We ran EAM (force field) on MoWPt3Au3 (I4mm) and found that its cell volume per atom is 16.6 A^3/atom.
When ZnHgSe₂ (R3m) is calculated with Stillinger-Weber (force field), the cell volume per atom is 25.3 A^3/atom.
We ran PET-OMAD-S (machine-learned potential) on WMo₂O₉ (P3̄m1) and found that its cell volume per atom is 13.7 A^3/atom.
When Sn₃CGe₂ (P3m1) is calculated with DFT (PBEsol), the cell volume per atom is 24.1 A^3/atom.